Computed values

WTiO₅ [Amm2], (100) in-plane biaxial strain of +1.5%
functional: DFT-PBE
lattice constant a: 3.780 Å
lattice constant b: 3.882 Å
lattice constant c: 13.04 Å
density: 5.410 g/cm³
mean distance to the nearest neighbour: 1.906 Å
shortest distance from O to its first shell of neighbours: 1.836 Å

willemite-II Si₃N₄, at a pressure of 5 GPa
functional: DFT-PBE
lattice constant a: 6.447 Å
density: 3.478 g/cm³
mean distance to the nearest neighbour: 1.745 Å
shortest distance from N to its first shell of neighbours: 1.745 Å
longest distance from N to its first shell of neighbours: 1.745 Å
change in volume: -1.897 %
experiment: Si3N4 (phase not stated) at ambient pressure: density 3.19 g/cm³ (298 K)

ordered PtGe₀.₅Si₀.₅ [Pmn2₁], (010) in-plane biaxial strain of +0.5%
functional: DFT-PBE
lattice constant a: 3.671 Å
lattice constant b: 5.765 Å
lattice constant c: 6.123 Å
density: 12.58 g/cm³
mean distance to the nearest neighbour: 2.481 Å
shortest distance from Ge to its first shell of neighbours: 2.520 Å

CuAgCl₂ [P3m1], (0001) in-plane biaxial strain of +1.2%
functional: DFT-PBE
lattice constant a: 3.985 Å
lattice constant c: 6.832 Å
density: 4.282 g/cm³
mean distance to the nearest neighbour: 2.404 Å
shortest distance from Cl to its first shell of neighbours: 2.324 Å
longest distance from Cl to its first shell of neighbours: 2.564 Å

InScY₂N₄ [C2/m], +1.2% axial strain in the [001] direction
functional: DFT-PBEsol
lattice constant a: 10.89 Å
lattice constant b: 3.336 Å
lattice constant c: 5.878 Å
density: 6.212 g/cm³
mean distance to the nearest neighbour: 2.325 Å
shortest distance from In to its first shell of neighbours: 2.350 Å

AlB₅N₃P₃ [Cm]
functional: PBE+D3(BJ)
lattice constant a: 12.80 Å
lattice constant b: 2.928 Å
lattice constant c: 8.990 Å
density: 2.523 g/cm³
mean distance to the nearest neighbour: 1.610 Å
β of the conventional cell: 122.5 °

PbZnO₂ [P4mm], +0.8% axial strain in the [110] direction
functional: rev-vdW-DF2
lattice constant a: 4.023 Å
lattice constant c: 4.047 Å
density: 7.721 g/cm³
mean distance to the nearest neighbour: 2.123 Å
shortest distance from Pb to its first shell of neighbours: 2.379 Å
longest distance from Pb to its first shell of neighbours: 2.379 Å

Cs2HgCl4 [P21], +0.8% biaxial strain in the (010) plane
functional: DFT-PBEsol
lattice constant a: 7.488 Å
lattice constant b: 7.324 Å
lattice constant c: 9.796 Å
density: 3.992 g/cm³
mean distance to the nearest neighbour: 2.766 Å
shortest distance from Cs to its first shell of neighbours: 3.409 Å